Computed values

* interface between ScP and GaAs (110): r²SCAN with HSE06 band edges (remark: this method failed its lab check) Schottky barrier to the conduction band 0.72 eV, Schottky barrier to the valence band 0.50 eV
* La on ZnTe(001): r²SCAN with HSE06 band edges (remark: this method failed a lab check: a barrier's change between two contacts on one III–V crystal; this method failed a lab check: a barrier's change between two nitrides or other such compounds on Si or Ge) Schottky barrier to the conduction band 0.25 eV, Schottky barrier to the valence band 1.71 eV